First-principles data

Q: What does TASK on r²SCAN+rVV10 geometries give for a shorted capacitor of tetragonal (P42/nmc) Hf0.5Zr0.5O2 (100) between O-ended IrO2(100) electrodes (8 cation planes thick, ordered alloy, clamped to the polar phase's lattice, pseudocubic indices, fourfold axis in the plane along the polar phase's long axis, rutile IrO2 strained to fit the film, abrupt single-domain model) (remark: the same calculation in HSE06 missed its lab check; an electrode reconstructed)?
A: The Schottky barrier for electrons, averaged over the two electrodes is 3.16 eV and the hole Schottky barrier φp (top and bottom interface average) is 2.27 eV.

Q: What does HSE06 band edges on the r²SCAN+rVV10 line-up give for a shorted capacitor of tetragonal (P4mm) PbTiO3 (001) on SrO-ended SrRuO3(001) and under SrO-ended SrVO3(001) (17 cation planes thick, ending in TiO2, cubic perovskite SrRuO3 and cubic perovskite SrVO3 strained to fit the film, abrupt single-domain model, polarized away from the top interface) (remark: this method missed its lab check; carriers spilled into the film in r2SCAN+rVV10, so barriers and fields reflect a pinned band edge, not the interface)?
A: The electron injection barrier at the electrode from which the polarization points away is 1.45 eV, the Φn (P pointing toward the interface) is 0.18 eV, the hole Schottky barrier height with polarization pointing away from the interface is 1.41 eV and the p-type Schottky barrier with polarisation pointing towards the interface is 2.68 eV.

Task: estimate the TASK on r²SCAN+rVV10 geometries result for a wurtzite Al0.67Sc0.33N(0001) film sandwiched between Ti-terminated TiN(111) electrodes under short-circuit conditions (8 cation planes thick, ordered alloy with zigzag chains of the rarer cation, rock-salt TiN strained to fit the film, single domain, with Si in place of all the outermost cations at its top interface, polarized away from the top interface) (remark: the same calculation in HSE06 missed its lab check; the electrode is strained by up to 5.6%; an interface reacted; carriers spilled into the film in r2SCAN+rVV10, so barriers and fields reflect a pinned band edge, not the interface).
Answer: electron injection barrier at the electrode from which the polarization points away -0.32 eV, Φn (P pointing toward the interface) 2.22 eV, hole Schottky barrier height with polarization pointing away from the interface 4.49 eV and p-type Schottky barrier with polarisation pointing towards the interface 1.95 eV

Task: estimate the LDA on r²SCAN+rVV10 geometries result for a polar Pca2_1 Hf0.5Zr0.5O2(001) slab between the (110) faces of two tungsten electrodes shorted together (8 cation planes thick, ordered alloy, bcc W strained to fit the film, abrupt single-domain model, polarization counted from cubic fluorite, with V in place of all the outermost cations and 1/2 O added for each outermost cation at its top interface, polarized away from the top interface) (remark: the same calculation in HSE06 missed its lab check; sensitive to spin).
Answer: electron injection barrier at the electrode from which the polarization points away 1.73 eV, Φn (P pointing toward the interface) 1.67 eV, hole Schottky barrier height with polarization pointing away from the interface 2.29 eV and p-type Schottky barrier with polarisation pointing towards the interface 2.36 eV

Q: What does r²SCAN+rVV10 give for a shorted Al0.86B0.14N thin-film capacitor (wurtzite structure, (0001) orientation) with WN(0001) electrodes terminated by nitrogen (8 cation planes thick, ordered alloy with zigzag chains of the rarer cation, NiAs-type WN strained to fit the film, abrupt single-domain model) (remark: the same calculation in HSE06 missed its lab check; the electrode is strained by up to 5.5%; an electrode reconstructed)?
A: The electron injection barrier at the electrode from which the polarization points away is 4.25 eV, the Φn (P pointing toward the interface) is 4.77 eV, the hole Schottky barrier height with polarization pointing away from the interface is 0.90 eV and the p-type Schottky barrier with polarisation pointing towards the interface is 0.38 eV.

Task: estimate the TASK on r²SCAN+rVV10 geometries result for a RuAl/Hf0.5Zr0.5O2/RuAl capacitor (polar Pca2_1 (001) film, (110) electrodes, short-circuited) (8 cation planes thick, ordered alloy, CsCl-type RuAl strained to fit the film, abrupt single-domain model, polarization counted from cubic fluorite, with 1/2 N added for each outermost cation at its top interface, polarized away from the top interface) (remark: the same calculation in HSE06 missed its lab check).
Answer: electron injection barrier at the electrode from which the polarization points away 2.10 eV, Φn (P pointing toward the interface) 2.03 eV, hole Schottky barrier height with polarization pointing away from the interface 3.25 eV and p-type Schottky barrier with polarisation pointing towards the interface 3.32 eV

Q: What does PBEsol on r²SCAN+rVV10 geometries give for (001)-oriented polar orthorhombic HfO2 (space group Pca2_1) between short-circuited carbon-terminated TiC(111) electrodes (8 cation planes thick, rock-salt TiC strained to fit the film, single domain, polarization counted from cubic fluorite) (remark: the same calculation in HSE06 missed its lab check; an electrode reconstructed; an interface reacted)?
A: The electron injection barrier at the electrode from which the polarization points away is 1.56 eV, the Φn (P pointing toward the interface) is 2.69 eV, the hole Schottky barrier height with polarization pointing away from the interface is 2.93 eV and the p-type Schottky barrier with polarisation pointing towards the interface is 1.80 eV.

Task: estimate the TASK on r²SCAN+rVV10 geometries result for a Pca2_1 Hf0.5Zr0.5O2(111) ferroelectric capacitor with Pt(111) electrodes under short-circuit boundary conditions (6 cation planes thick, ordered alloy, fcc Pt strained to fit the film, abrupt single-domain model, polarization counted from cubic fluorite, with 1/2 O removed for each outermost cation at its top interface, polarized away from the top interface) (remark: the same calculation in HSE06 missed its lab check).
Answer: electron injection barrier at the electrode from which the polarization points away 2.50 eV, Φn (P pointing toward the interface) 2.77 eV, hole Schottky barrier height with polarization pointing away from the interface 2.82 eV and p-type Schottky barrier with polarisation pointing towards the interface 2.55 eV

Q: What does LDA on r²SCAN+rVV10 geometries give for a shorted capacitor of polar (Pca21) Hf0.5Zr0.5O2 (001) between N-ended ZrN(111) electrodes (8 cation planes thick, ordered alloy, rock-salt ZrN strained to fit the film, abrupt single-domain model, polarization counted from cubic fluorite) (remark: the same calculation in HSE06 missed its lab check; the electrode is strained by up to 6.7%; an electrode reconstructed)?
A: The electron injection barrier at the electrode from which the polarization points away is 0.55 eV, the Φn (P pointing toward the interface) is 1.04 eV, the hole Schottky barrier height with polarization pointing away from the interface is 3.46 eV and the p-type Schottky barrier with polarisation pointing towards the interface is 2.98 eV.

Task: estimate the PBEsol in Quantum ESPRESSO on r²SCAN+rVV10 geometries result for tetragonal (P4mm) BaTiO3(001) sandwiched between short-circuited Pd(001) electrodes (17 cation planes thick, ending in BaO, fcc Pd strained to fit the film, abrupt single-domain model) (remark: the same calculation in HSE06 missed its lab check).
Answer: electron injection barrier at the electrode from which the polarization points away 1.04 eV, Φn (P pointing toward the interface) 0.82 eV, hole Schottky barrier height with polarization pointing away from the interface 0.78 eV and p-type Schottky barrier with polarisation pointing towards the interface 1.00 eV

Q: What does LDA on r²SCAN+rVV10 geometries give for a shorted capacitor of polar (Pca21) HfO2 (111) between Cr(111) electrodes (6 cation planes thick, bcc Cr strained to fit the film, abrupt single-domain model, polarization counted from cubic fluorite) (remark: the same calculation in HSE06 missed its lab check; the electrode is strained by up to 5.6%; sensitive to spin)?
A: The electron injection barrier at the electrode from which the polarization points away is 1.10 eV, the Φn (P pointing toward the interface) is 1.49 eV, the hole Schottky barrier height with polarization pointing away from the interface is 3.22 eV and the p-type Schottky barrier with polarisation pointing towards the interface is 2.84 eV.

Task: estimate the r²SCAN+rVV10 result for a shorted capacitor of polar (Pca21) Hf0.5Zr0.5O2 (001) between O-ended RuO2(100) electrodes (8 cation planes thick, ordered alloy, rutile RuO2 strained to fit the film, abrupt single-domain model, polarization counted from cubic fluorite, with 1 O added for each outermost cation at its top interface, polarized away from the top interface) (remark: the same calculation in HSE06 missed its lab check; sensitive to spin).
Answer: electron injection barrier at the electrode from which the polarization points away 3.94 eV, Φn (P pointing toward the interface) 2.09 eV, hole Schottky barrier height with polarization pointing away from the interface 0.67 eV and p-type Schottky barrier with polarisation pointing towards the interface 2.52 eV

Q: What does PBEsol on r²SCAN+rVV10 geometries give for tetragonal (P4mm) BaTiO3(001) sandwiched between short-circuited Pt(001) electrodes (17 cation planes thick, ending in BaO, fcc Pt strained to fit the film, abrupt single-domain model, with Sr in place of all the outermost cations at its top interface, polarized toward the top interface) (remark: the same calculation in HSE06 missed its lab check)?
A: The electron injection barrier at the electrode from which the polarization points away is 0.54 eV, the Φn (P pointing toward the interface) is 0.42 eV, the hole Schottky barrier height with polarization pointing away from the interface is 1.28 eV and the p-type Schottky barrier with polarisation pointing towards the interface is 1.40 eV.

Task: estimate the PBEsol with a finer k-mesh on r²SCAN+rVV10 geometries result for a shorted capacitor of polar (Pca21) Hf0.5Zr0.5O2 (111) between Rh(111) electrodes (6 cation planes thick, ordered alloy, fcc Rh strained to fit the film, abrupt single-domain model, polarization counted from cubic fluorite, with 1/2 H added for each outermost cation at its top interface, polarized away from the top interface) (remark: the same calculation in HSE06 missed its lab check).
Answer: electron injection barrier at the electrode from which the polarization points away 1.89 eV, Φn (P pointing toward the interface) 1.91 eV, hole Schottky barrier height with polarization pointing away from the interface 2.12 eV and p-type Schottky barrier with polarisation pointing towards the interface 2.11 eV

Task: estimate the PBEsol in Quantum ESPRESSO on r²SCAN+rVV10 geometries result for tetragonal-phase (P4mm) BaTiO3(001) with LaO-terminated LaNiO3(001) top and bottom contacts shorted together (17 cation planes thick, ending in TiO2, cubic perovskite LaNiO3 strained to fit the film, abrupt single-domain model) (remark: the same calculation in HSE06 missed its lab check; carriers spilled into the film in r2SCAN+rVV10, so barriers and fields reflect a pinned band edge, not the interface; electrons in the film probably pin an interface's barrier).
Answer: electron injection barrier at the electrode from which the polarization points away 0.48 eV, Φn (P pointing toward the interface) -0.38 eV, hole Schottky barrier height with polarization pointing away from the interface 1.32 eV and p-type Schottky barrier with polarisation pointing towards the interface 2.19 eV

Task: estimate the HSE06 band edges on the r²SCAN+rVV10 line-up result for a shorted capacitor of polar (Pca21) ZrO2 (001) between Mo(110) electrodes (8 cation planes thick, bcc Mo strained to fit the film, abrupt single-domain model, polarization counted from cubic fluorite, with 1/2 O added and 1/2 H added for each outermost cation at its top interface, polarized toward the top interface) (remark: this method missed its lab check).
Answer: electron injection barrier at the electrode from which the polarization points away 1.83 eV, Φn (P pointing toward the interface) 1.74 eV, hole Schottky barrier height with polarization pointing away from the interface 3.72 eV and p-type Schottky barrier with polarisation pointing towards the interface 3.81 eV

Q: What does RPBE on r²SCAN+rVV10 geometries give for a KNbO3(001) thin-film capacitor (polar tetragonal P4mm phase) with Ru-terminated RuAl(001) electrodes at zero bias (short circuit) (16 cation planes thick, ending in NbO2 below and KO above, CsCl-type RuAl strained to fit the film, abrupt single-domain model, polarized toward the top interface) (remark: the same calculation in HSE06 missed its lab check; the electrode is strained by up to 5.8%; sensitive to the k-mesh; carriers spilled into the film in r2SCAN+rVV10, so barriers and fields reflect a pinned band edge, not the interface)?
A: The electron injection barrier at the electrode from which the polarization points away is 0.36 eV, the Φn (P pointing toward the interface) is -0.30 eV, the hole Schottky barrier height with polarization pointing away from the interface is 1.28 eV and the p-type Schottky barrier with polarisation pointing towards the interface is 1.93 eV.

Task: estimate the r²SCAN+rVV10 result for a wurtzite AlN(0001) thin-film capacitor with its top and bottom Pt(111) electrodes shorted together (8 cation planes thick, fcc Pt strained to fit the film, abrupt single-domain model, with 2/3 N added for each outermost cation at its top interface, polarized away from the top interface) (remark: the same calculation in HSE06 missed its lab check; an electrode reconstructed).
Answer: electron injection barrier at the electrode from which the polarization points away 3.75 eV, Φn (P pointing toward the interface) 3.50 eV, hole Schottky barrier height with polarization pointing away from the interface 1.17 eV and p-type Schottky barrier with polarisation pointing towards the interface 1.42 eV

Task: estimate the PBEsol on r²SCAN+rVV10 geometries result for a shorted capacitor of tetragonal (P4mm) BaTiO3 (001) between Cr(001) electrodes (17 cation planes thick, ending in BaO, bcc Cr strained to fit the film, started as one domain, polarity named as it started) (remark: the same calculation in HSE06 missed its lab check; the film split into two opposed domains, so its polarization and field are only means; carriers spilled into the film in r2SCAN+rVV10, so barriers and fields reflect a pinned band edge, not the interface; rough, as the potential in the film isn't linear).
Answer: electron injection barrier at the electrode from which the polarization points away -0.48 eV, Φn (P pointing toward the interface) -0.49 eV, hole Schottky barrier height with polarization pointing away from the interface 2.23 eV and p-type Schottky barrier with polarisation pointing towards the interface 2.24 eV

Task: estimate the r²SCAN+rVV10 result for (001)-oriented polar orthorhombic Hf0.5Zr0.5O2 (space group Pca2_1) between short-circuited titanium-terminated TiN(111) electrodes (8 cation planes thick, ordered alloy, rock-salt TiN strained to fit the film, abrupt single-domain model, polarization counted from cubic fluorite, with 1/2 H added for each outermost cation at its top interface, polarized away from the top interface) (remark: the same calculation in HSE06 missed its lab check; the film became distorted at an interface).
Answer: electron injection barrier at the electrode from which the polarization points away 1.00 eV, Φn (P pointing toward the interface) 0.41 eV, hole Schottky barrier height with polarization pointing away from the interface 3.57 eV and p-type Schottky barrier with polarisation pointing towards the interface 4.17 eV

Task: estimate the PBEsol on r²SCAN+rVV10 geometries result for a wurtzite AlN(0001) film sandwiched between Ti-terminated TiN(111) electrodes under short-circuit conditions (8 cation planes thick, rock-salt TiN strained to fit the film, abrupt single-domain model, with 1/3 N added for each outermost cation at its top interface, polarized away from the top interface) (remark: the same calculation in HSE06 missed its lab check).
Answer: electron injection barrier at the electrode from which the polarization points away 2.54 eV, Φn (P pointing toward the interface) 2.09 eV, hole Schottky barrier height with polarization pointing away from the interface 1.67 eV and p-type Schottky barrier with polarisation pointing towards the interface 2.11 eV